First-principles data

W₂Si [#140], (211) surface, slab: large by the study of adsorption in BEEF-vdW (on RPBE's structures) => BEEF-vdW ensemble spread of the H* binding energy 0.07 eV
Pd₅S₂ [#15], (201̄) surface by r2SCAN meta-GGA => work function Φ 5.15 eV